crystal  space group  functional  R(450 nm) [%]  R(550 nm) [%]  R(633 nm) [%]  R(650 nm) [%]
Na2Au3Si2  C2/m, no. 12  r2SCAN  48  48  50  50